Calculated properties

Calculations on a Se–vacancy defect pair (Se_As–V_Ga) in zinc-blende GaAs (charge 0, spin 1, about Cs symmetry, nucleus: Se with 3 Ga at 2.47 to 2.48 Å, part of the defect, 3.89 Å from the atom with the most spin) with DD-PBE0 on HSE06 geometries (remark: the ground state is unsure; rough, as it's sensitive to the k-mesh; the isotropic part lacks core polarization) yield a selenium-77 isotropic hfcc of -1.96 MHz and a uniaxial hyperfine parameter (A∥ − A_iso)/2 of selenium-77 of 2.49 MHz.